Computed values

Compound & Case & Theory & Wiberg bond order from Sc to the ligand's phenolic O & Lowest Wiberg bond order from Sc to water & Highest Wiberg bond order from Sc to water \\
\hline
aqueous [Sc(C6H5O2)(H2O)6]²⁺ & pentagonal bipyramidal, singlet, ligand bound by 1 phenolic O, protonated at phenolic O; ligand, in any protonation state: catecholate & ωB97M-V/SMD//B3LYP-D4 with no outer waters & 0.79 & 0.29 & 0.32 \\